compound; space group; case; functional; average DOS within approximately ±0.2 eV of the Fermi level [states/eV per atom]; energy difference ΔE with respect to the unstrained lattice [meV/atom]; uniaxial stress (tension positive) [GPa]
Hf8NiPd; P4/mmm, #123; -2% axial strain in the [110] direction; r2SCAN; 0.891; 2.891; -2.121